First-principles data

K$_{6}$OS$_{2}$ (space group No. 164)
functional: mBJ
onset of strong absorption (10 per μm): 5.454 eV
reflectance at 589 nm: 6.662 %
refractive index at 589 nm: 1.696
extinction coefficient at 589 nm: 0.000
refractive index at 193 nm: 2.495
extinction coefficient at 193 nm: 0.678

Ir$_{2}$SnPb (space group No. 187)
functional: LDA (VWN)
density of states within about 0.4 eV of the Fermi level: 0.500 states/eV per atom